Calculated properties

We ran TASK on r²SCAN geometries on ZnSe (F-43m) at a substitutional Li doping level of 3.4×10²⁰ cm⁻³ (Zn-site dopant fraction x = 1.56%) (neutral dopants on a regular lattice, r2SCAN cell of the dopant-free crystal, SOC off) (remark: not checked against measurements) and found that its Fermi level position below the valence band maximum is 0.089 eV and its EC − EF is 2.912 eV.
We ran HSE06 ΔSCF on r²SCAN+rVV10 geometries on an O atom (bonded to H and C, and to Zn of the surface; donating an H bond to F) of intact adsorbed iPrOH on ZnO(10-10) (wurtzite), fluorinated, 11.9 F per square nanometre (adsorbed at a surface density of 0.75 × 10¹⁴ per cm²) (remark: its lab check passed, but had no case like this; the surface is metastable, as it has a lower form; a bond of the surface opens) and found that its O 1s binding energy (referenced to the vacuum level of the adsorbate-free surface, calibrated to one measured line) is 539.85 eV and its binding energy offset of the oxygen 1s photoemission peak from the substrate's own peak is 2.60 eV.
When Ga on Si's site next to interstitial Mn in diamond cubic Si (Fd-3m) (charge 0, spin 2, about Cs symmetry, nucleus: Si with 3 Si at 2.34 to 2.39 Å, 1 Ga at 2.45 Å and 1 Mn at 2.77 Å, 2.77 Å from the atom with the most spin) is calculated with r²SCAN on HSE06 geometries (remark: the isotropic part lacks core polarization), the isotropic part of the ²⁹Si hyperfine tensor is -6.62 MHz and the anisotropic ²⁹Si hyperfine constant b (A∥ = a + 2b) is -1.08 MHz.
When the reaction Ni(CH2CHCH2)(Cp)* → Ni(Cp)* + CH2CHCH2* on Al/Ni-terminated NiAl(110) precovered with 22.4 Ni per nm² (cell cross-section 0.94 nm^2) is calculated with rev-vdW-DF2 (remark: this method missed its lab check on clean surfaces' barriers; the surface itself rearranges; the layer rearranges into a higher form than its reference, and a lower one may exist; only an estimate, as no saddle converged; it binds differently on the clean surface; the clean surface's value is doubtful), the difference in gas-referenced transition-state energy between the covered and clean surfaces (covered − clean) is -3.59 eV.
When the bimolecular gas-phase exchange IrHF5 + AlH3 → IrH2F4 + AlH2F is calculated with ωB97X-D3(BJ), the length of the new aluminum–fluorine bond in the second reaction product is 1.66 Å, the Mayer bond order between the newly bonded Al and F atoms in the second product is 1.08 and the Hirshfeld partial charge q(Al) in the second product is 0.61 e.
When atomic O adsorbed on Ni/Si-terminated NiSi(111) precovered with 8.6 CO per nm² (1.16 nm² cell) is calculated with RPBE//rev-vdW-DF2 (remark: the same calculation in rev-vdW-DF2 missed its lab check on clean surfaces; the surface itself rearranges; the layer rearranges into a higher form than its reference, and a lower one may exist), the formation energy relative to H2O(g) and H2(g) is -0.51 eV and the change in E_ads with respect to the pristine surface (positive = less strongly bound) is 0.40 eV.
We ran G0W0@ωB97X-D3(BJ)//ωB97X-D3(BJ) on gaseous Nb(NtBu)F (name: (tert-butylimido)fluoroniobium) (remark: not checked against measurements) and found that its EB of occupied level 7 (numbered from the HOMO, degenerate levels grouped) is 13.1 eV, its EB of occupied level 8 (numbered from the HOMO, degenerate levels grouped) is 13.8 eV, its EB of occupied level 9 (numbered from the HOMO, degenerate levels grouped) is 13.9 eV, its EB of occupied level 10 (numbered from the HOMO, degenerate levels grouped) is 13.9 eV, its EB of occupied level 11 (numbered from the HOMO, degenerate levels grouped) is 13.9 eV and its EB of occupied level 12 (numbered from the HOMO, degenerate levels grouped) is 14.0 eV.
When the reaction Si2H6* → SiH3SiH2* + H* on Ru/Si-terminated CsCl-type RuSi(110) precovered with 7.2 Cl per nm² (cell cross-section 0.97 nm^2) is calculated with rev-vdW-DF2 (remark: this method missed its lab check on clean surfaces' barriers; the surface itself rearranges; an adsorbate has partly split; the layer rearranges into a higher form than its reference, and a lower one may exist), the reverse reaction barrier with respect to separately adsorbed products is 0.41 eV.